Simulation summary

r²SCAN with HSE06 band edges gives N on Sb's site in half-Heusler YPdSb [F-43m] (in the growth that favours it most) a formation energy with the Fermi level at midgap of 4.09 eV.
r²SCAN with HSE06 band edges predicts that a carbon atom occupying a nitrogen lattice site (C_N) in InGa₂N₃ [Cmc2₁, #36] (crystallographic site 4a located at 0, 0.19, 0.59) has an emission bandwidth at 300 K for electron capture by a center of charge 0 of 0.40 eV.